Calculated properties

Formula  Symmetry  Functional  Remark  ΔE_mix vs. Pm-3m PtAg3 and Pm-3m PtAu3 [meV/atom]
tetragonal Ag2 Au1 Pt1  P4/mmm  HSE12  doubtful: the cell and its end members may not have kept one structure  -34.44